Calculated properties

La3Cu3Al (Cmcm) by r²SCAN => electric field gradient (EFG) Vzz at aluminum nuclei 0.52 ×10²¹ V/m², EFG asymmetry (Al) 0.40, absolute value of the nuclear quadrupole coupling constant of aluminum 1.85 MHz, position of the highest-frequency peak in the aluminum NQR spectrum 0.540 MHz
rhombohedral silver magnesium fluoride AgMgF3 (R-3) by r²SCAN => electric field gradient (EFG) Vzz at fluorine nuclei -2.93 ×10²¹ V/m², EFG asymmetry (F) 0.57